Calculated properties

RPBE//rev-vdW-DF2 predicts that CH2CH2OH adsorbed on Mo(110) precovered with 2.3 acac per nm² (1.75 nm² cell, acac: acetylacetonate) (remark: the same calculation in rev-vdW-DF2 missed its lab check on clean surfaces; the layer has a lower arrangement that the search missed) has a formation energy (against CH4(g), H2O(g) and H2(g)) of 2.88 eV.

r2SCAN gives substitutionally Ce-doped MgZnO₂ (Pmc21, 6.25% of Mg sites, 1.3×10²¹ cm⁻³) (chemically ordered alloy, periodic neutral impurities, r2SCAN lattice of the undoped host) (remark: not checked against measurements) a mean linear lattice strain if the cell were freed of 0.786 %, a lattice strain along a if the cell were freed of 1.087 %, a lattice strain along b if the cell were freed of 0.671 %, a lattice strain along c if the cell were freed of 0.600 %, a linear lattice strain per dopant density of 5.94 Å³ and a calculated change in the band gap from the dopants' lattice strain alone of -0.066 eV.

binary-encounter-Bethe (BEB) theory on G0W0 levels//ωB97X-D3(BJ) predicts that gaseous ZrEt4 (name: tetraethylzirconium) (remark: not checked against measurements) has a total electron-impact ionization cross section at 10 eV of 0.780 Å², a total electron-impact ionization cross section at 12 eV of 2.17 Å², a total electron-impact ionization cross section at 15 eV of 5.77 Å², a total electron-impact ionization cross section at 20 eV of 13.0 Å², a total electron-impact ionization cross section at 30 eV of 22.9 Å² and a total electron-impact ionization cross section at 50 eV of 30.2 Å².

r2SCAN-D4/SMD//B3LYP-D4 gives aqueous-phase scission of the Si-N linkage of the cluster Si(NH₂)F₂-NHSiH₃ (model for Si3N4) by HO₂⁻, keeping the anion's O-O bond unbroken (explicit solvation by 3 further H2O, 1 mol dm⁻³ etchant, by an associative mechanism) (remark: this method missed its lab check) a Gibbs energy of the reactant complex relative to the separated reactants (25 °C) of 9.5 kJ/mol, a Gibbs energy of the first transition state relative to the separated reactants (Si-O forms, 25 °C) of 27.1 kJ/mol, a Gibbs energy of the first intermediate relative to the separated reactants (adduct, 25 °C) of -26.9 kJ/mol, a Gibbs energy of the second transition state relative to the separated reactants (H transfer, 25 °C) of -16.0 kJ/mol, a Gibbs energy of the second intermediate relative to the separated reactants (adduct, 25 °C) of -20.8 kJ/mol and a Gibbs energy of the third transition state relative to the separated reactants (Si-O forms and 2 H transfers, 25 °C) of -2.3 kJ/mol.

DLPNO-CCSD(T)/CBS//B3LYP-D4 plus ωB97M-V/SMD solvation predicts that the reaction SiH₂(SiH₃)-SiH₃ + F⁻ (Si-Si cleavage, aqueous, Si cluster model) (explicit solvation by 2 further H2O, 1 mol dm⁻³ etchant, by an associative mechanism) (remark: this method missed its lab check; the change with temperature is unreliable; rough, as its top isn't a saddle) has a log10 of the Eyring rate per bond in s⁻¹ (80 °C, 1 mol/L of etchant) of -1.9.

DD-r2SCAN gives a platinum dopant on an aluminum site in sapphire (Al₂O₃) (most favourable atomic arrangement for each defect charge) (remark: not checked against measurements) a relaxation volume (charge +1, Fermi level at the valence band top) of 6.4 Å³, a relaxation volume (charge +1, Fermi level at the conduction band bottom) of 14.4 Å³, a slope of the formation energy with tensile biaxial strain in the (001) plane (charge +1, Fermi level at the valence band top) of -94 meV/% and a slope of the formation energy with tensile strain under uniaxial stress along [100] (charge +1, Fermi level at the valence band top) of -33 meV/%.

PBEsol (partly with r2SCAN force constants) + T-matrix and Boltzmann transport predicts that an interstitial iron atom in wurtzite AlN (defect charge +3, spin moment 1 μB, n_def = 1×10²⁰ cm⁻³, scattering by free carriers excluded, direction-averaged) (remark: the same calculation in r2SCAN missed its lab check on dopants that give free carriers; the defect's scattering is probably a little low; leaves out scattering by the defect's spin or reorientation) has a lattice thermal conductivity at 300 K (free paths limited by boundaries to 20 nm) of 24.6 W/(m K), a lattice thermal conductivity at 300 K (free paths limited by boundaries to 100 nm) of 48.0 W/(m K) and a lattice thermal conductivity at 300 K (free paths limited by boundaries to 1000 nm) of 83.6 W/(m K).

r2SCAN+rVV10 predicts that the removal of one surface atom as AuCl3(g) on initially clean Au(111) after adsorption of 13.7 Cl atoms per nm² (0.87 nm² slab cell) (remark: not checked against measurements; a rebuilt layer, which a real surface needn't reach; an upper bound) has a removal energy (at the easiest site found, with any ligands taken from the surface) of 2.14 eV.

HSE06 gives an interstitial silicon atom in rhombohedral perovskite LaAlO₃ (remark: r2SCAN misplaces the host's 4f levels; a lower state may be missing; a charge may not be stable; the host's gap may be too narrow; this method missed its lab check) a transition level above valence band (+2/+1) of 4.33 eV, a transition level below conduction band (+2/+1) of 1.15 eV, a transition level above valence band (+1/0) of 4.40 eV and a transition level below conduction band (+1/0) of 1.08 eV.

harmonic transition-state theory on r2SCAN+rVV10//rev-vdW-DF2 predicts that the reaction Zr(CH3NCH2)* → Zr* + CH3NCH2* on Al-terminated D023-ZrAl3(110) (remark: the same calculation in rev-vdW-DF2 missed its lab check on barriers) has a log10 of the forward rate constant in s⁻¹ (200 °C) of -1.6, a log10 of the forward rate constant in s⁻¹ (300 °C) of 0.9, a log10 of the forward rate constant in s⁻¹ (400 °C) of 2.7 and a log10 of the backward rate constant in s⁻¹ (300 °C, per site at unit coverages) of 8.3.

rev-vdW-DF2 predicts that the band of the symmetric W-F stretch of F bonded to W (one mode per cell) at the reacting site after the step O-H* + WF6 → O-WF5* + HF on hydroxylated m-HfO₂(1̄11) (2.3 terminal OH and 2.3 μ-OH per nm²) (1.3 nm² per periodic cell) (remark: other bonds also changed, which the equation doesn't show; the product may have lower forms) has a mean length of the stretching bonds of 1.861 Å.

HSE06 predicts that a cobalt dopant on a titanium site in anatase TiO₂ (space group I4₁/amd, tetragonal) (total magnetization (μB): 3 for q = 0, 4 for q = -1, metastable minimum for q = 0) (remark: the same atoms are lower as another defect; a lower electronic state was found; such values missed their lab check) has a relaxation energy (charge 0, from the geometry of charge -1) of 0.97 eV, a Huang Rhys factor (charge 0, from the geometry of charge -1) of 20, an effective phonon energy (charge 0, along the 0/-1 configuration coordinate) of 41 meV, a relaxation energy (charge -1, from the geometry of charge 0) of 1.12 eV, a Huang Rhys factor (charge -1, from the geometry of charge 0) of 33 and an effective phonon energy (charge -1, along the 0/-1 configuration coordinate) of 28 meV.

HSE06 gives a complex of a titanium dopant on a gallium site and an oxygen vacancy in β-Ga₂O₃ (with the Ga site 6-coordinated by O (⟨d⟩ = 2.00 Å) and the O site 3-coordinated by Ga (⟨d⟩ = 1.87 Å), net spin moment 1 μ_B at q = +2, 0 μ_B at q = +1, q = +2 metastable) (remark: one charge is never the lowest (negative U); the pair isn't bound at some charges; such barriers missed their lab check, and real ones can be far lower) a Marcus capture barrier (electron capture at charge +2) of 0.28 eV.

ωB97M-V//ωB97X-D3(BJ) predicts that the reactant complex of the gas-phase protolysis TaH3Cp2 + HCOOH → TaH3(HCOO)Cp + CpH (spin multiplicity 1) (remark: not checked against measurements) has an enthalpy at 298 K relative to the separated reactants of -38.5 kJ/mol.

RPBE//rev-vdW-DF2 gives HI* → H* + I* on CO-precovered Ru(0001) (9.8 CO/nm²) (slab cell with a surface area of 1.02 nm²) (remark: not checked against measurements) a reaction energy (each species adsorbed separately) of -1.53 eV.

CCSD(T)//ωB97X-D3(BJ) gives the gas-phase dissociation Mo(MeCp)(CO) → Mo(CO) + MeCp (remark: not checked against measurements; some of this molecule's thresholds have a large triples correction; a ground state's spin is unsure) a bond dissociation energy at 0 K of 4.33 eV.